First-principles data

Calculations on CrPSe<sub>3</sub>S in C2/m with r2SCAN+rVV10 yield an electron band mass of 0.63 m0.